Simulation summary

PBE+D3(BJ) gives an As_Bi center in tetragonal Bi2Pd (-1.2% biaxial strain in the (001) plane, 1/18 doping) a substitution energy of 0.3 eV.
hybrid DFT (HSE06) gives the (010) surface of marcasite-type osmium diphosphide (film 8.8 angstroms in thickness) an electron affinity of 5.0 eV.
DFT-PBE gives a Cl_O center in monoclinic sodium hydroxide (sublattice concentration 1/8) a computed widest gap near the Fermi level of 2.401 eV and a computed gap between filled and empty levels of 0.000 eV.
DFT (r2SCAN) predicts that a Ge_B center (next to 2 P and 2 Sb) in AlB3P2Sb2 (No. 35) (sublattice concentration 1/12) has a density of states within about 0.4 eV of the Fermi level of 0.098 states/eV per atom.
DFT-PBE gives the (100) surface of ZrGeSb (No. 129) (film 5.7 angstroms in thickness) a work function of 4.1 eV.
DFT-PBEsol predicts that BaSr2Pt3Sb3 (No. 155) has a formation energy of -0.9 eV per atom.
DFT-PBE predicts that MgZnSi2N4 (No. 7) has an energy of mixing from ZnSiN2 and MgSiN2 in the Pna21 structure of -4.567 meV/atom.
DFT-PBE gives the (100) surface of GeSi5 (No. 44) (H-passivated thin film, t = 7.8 Å) an ionization potential of 4.7 eV.
DFT-PBE predicts that the (100) surface of Pt2GeSi (No. 31) (film 5.5 angstroms in thickness) has a mean distance to the nearest neighbour of 2.426 Å, a distance between the film's outermost nuclei of 3.812 Å and a shortest distance between two atoms of 2.387 Å.
PBE+D3(BJ) gives the (001) surface of Au4Ag (No. 71) (film 7.4 angstroms in thickness) a work function of 5.0 eV.
r2SCAN+D3(BJ)-ATM gives the (11-20) surface of KSrCO3F (P-6m2) (13.1 Å film) an ionization potential of 5.8 eV.
DFT-PBEsol gives a neutral O vacancy (next to 2 W) in WO3 (P4/nmm) (32-atom cell) a computed widest gap near the Fermi level of 1.010 eV and a computed gap between filled and empty levels of 0.000 eV. In the lab, undoped WO3 (P21/c) shows a band gap of 2.72 eV.
optB88-vdW gives a Ta_Mo center (site 2 of 2) in WMoTe2SSe (No. 1) (sublattice concentration 1/4) (remark: doubtful: it includes the strain energy of another functional's geometry) a substitution energy of -0.3 eV.
PET-OMAD-S (machine-learned potential) predicts that Hg3Zn3Se3TeS2 (No. 157) has a volume of 25 Å³ per atom.
DFT-PBE gives GeSc2Se3S (No. 44) a mean electron effective mass of 0.46 electron masses.
DFT-PBEsol gives the (001) surface of OsGa3 (P42/mnm) (6.7 Å film) a work function of 4.5 eV.
DFT-PBE predicts that the (110) surface of antifluorite sodium sulphide (film 13.9 angstroms in thickness) has a mean distance to the nearest neighbour of 2.794 Å, a distance between the film's outermost nuclei of 11.48 Å and a shortest distance between two atoms of 2.760 Å.
WC predicts that the (010) surface of TiSi (titanium monosilicide) (No. 65) (film 4.1 angstroms in thickness) has a computed band gap of 0.0 eV. When bulk TiSi (Pnma) is measured, the band gap is 0 eV (metallic, no gap).
DFT-PBE predicts that a neutral H_i center in Cu2InAlO4 (No. 12) ((001) biaxial strain ε = -0.5% (indexed on the ordered crystal's axes), 32 atoms per cell) has a net spin moment of the cell of 1 μB and a largest spin moment on one atom of 0.217 μB.
DFT-PBEsol gives Si3C5 (No. 215) a computed band gap of 1.3 eV.
MACE-MPA-0 (machine-learned potential) predicts that Mn2ZnAl (No. 123) (remark: without LO-TO splitting) has a highest zone-center phonon frequency of 304 cm⁻¹.
DFT-PBEsol predicts that a neutral V_Ca center in CaCu5 (No. 191) (36-atom host supercell) has a density of states within about 0.4 eV of the Fermi level of 0.380 states/eV per atom.
hybrid DFT (HSE06) gives a neutral H interstitial in MgO (Fm-3m) (32-atom cell) a computed gap between filled and empty levels of 2.797 eV, a net spin moment of the cell of 1 μB and a largest spin moment on one atom of 0.308 μB.
DFT-PBE predicts that a neutral V_S center (site 1 of 4) in CdZn3S4 (No. 156) (32 atoms per supercell, pure elements as reference) (remark: doubtful: it includes the strain energy of another functional's geometry) has a formation energy of 3.3 eV.